- Al(EtCp)(N(CH₃)₂)2* on Al/Ru-terminated RuAl(110): rev-vdW-DF2 (remark: an adsorbate's ring lies on the surface, and has nearly left its metal) longest aluminum-nitrogen bond length in the adsorbate 1.91 Å, carbon–nitrogen bond length in the adsorbate 1.47 Å